Simulation summary

ZrO2, tetragonal, S.G. P42/nmc, cation sites 3.12% Mg and 3.12% W, stress-free, one quasi-random Zr30MgWO64 cell by r²SCAN+rVV10 (remark: not checked against measurements) -> mean optical dielectric constant 5.07
HfO2:Pr (12.5 cat%) in the monoclinic P21/c phase with compensating V_O on 3.12% of sites, stress-free, one quasi-random Hf28Pr4O62 cell by r²SCAN (remark: not checked against measurements) -> mean optical dielectric constant 4.48
ZrO2 in the polar orthorhombic Pca2_1 structure with Al replacing 6.25% and Si replacing 3.12% of the cations, charge-balanced by vacancies on 1.56% of the O sites, stress-free, one quasi-random Zr29Al2SiO63 cell by r²SCAN+rVV10 (remark: not checked against measurements; the polar phase is strongly distorted) -> mean optical dielectric constant 4.89
monoclinic (P21/c) HfO2 with Lu on 3.12% of the cation sites and Ta on 3.12% of the cation sites, stress-free, one quasi-random Hf30LuTaO64 cell by HSE (remark: not checked against measurements) -> mean optical dielectric constant 4.28
Hf0.5Zr0.5O2, tetragonal, S.G. P42/nmc, 6.25% of cation sites occupied by Ce, clamped to the polar phase's (001) plane at -3% biaxial strain, in its own lowest orientation, one quasi-random Hf15Zr15Ce2O64 cell by DFT-LDA (remark: not checked against measurements) -> mean optical dielectric constant 5.58
(La, Ta) co-doped monoclinic ZrO2 (P21/c) with 12.5% La and 12.5% Ta on the cation sites, stress-free, one quasi-random Zr24La4Ta4O64 cell by r²SCAN (remark: not checked against measurements) -> mean optical dielectric constant 4.91
Sr-doped, O-deficient tetragonal HfO2 (P42/nmc) with Sr on 3.12% of cation sites and compensating vacancies on 1.56% of O sites, clamped to the polar phase's (111) plane at -3% biaxial strain, in its own lowest orientation, one quasi-random Hf31SrO63 cell by GGA-PBEsol (remark: not checked against measurements; the tetragonal cell is distorted, and is tetragonal only on average) -> mean optical dielectric constant 4.99
ZrO2:(Sr,W) in the polar Pca2₁ phase, on 3.12% and 3.12% of cation sites respectively, stress-free, one quasi-random Zr30SrWO64 cell by r²SCAN (remark: not checked against measurements) -> mean optical dielectric constant 5.05
m-Hf0.5Zr0.5O2 (space group P21/c) with substitutional Al at 3.12% and Sc at 3.12% of cation sites plus charge-compensating vacancies at 1.56% of O sites, stress-free, one quasi-random Hf15Zr15AlScO63 cell by r²SCAN (remark: not checked against measurements) -> mean optical dielectric constant 4.64
P42/nmc tetragonal HfO2:(Al,F), Al on 3.12% of cation sites, F on 1.56% of anion sites, stress-free, one quasi-random Hf31AlO63F cell by HSE (remark: not checked against measurements; the tetragonal cell is distorted, and is tetragonal only on average) -> mean optical dielectric constant 4.33
Y-doped, O-deficient tetragonal Hf0.5Zr0.5O2 (P42/nmc) with Y on 6.25% of cation sites and compensating vacancies on 1.56% of O sites, clamped to the polar phase's (111) plane at -2% biaxial strain, in its own lowest orientation, one quasi-random Hf15Zr15Y2O63 cell by GGA-PBEsol (remark: not checked against measurements; the tetragonal cell is distorted, and is tetragonal only on average) -> mean optical dielectric constant 5.25
Pca2₁ ZrO2 with 9.38% Ba on cation sites, compensated by vacancies on 4.69% of O sites, stress-free, one quasi-random Zr29Ba3O61 cell by r²SCAN+rVV10 (remark: not checked against measurements; the polar phase is strongly distorted) -> mean optical dielectric constant 4.91